Simulation summary

crystal & space group & case & method & remark & mean distance from the Al site to its 7 nearest neighbours [Å] \\
\hline
LaAlO3 & P21/m & - & DFT (PBEsol) & - & 2.153 \\
AlTaO4 & Cmc21 & on the lattice of ScTaO4 & DFT (PBE) & doubtful: the result may have an error that comes from the set-up or the analysis & 2.289 \\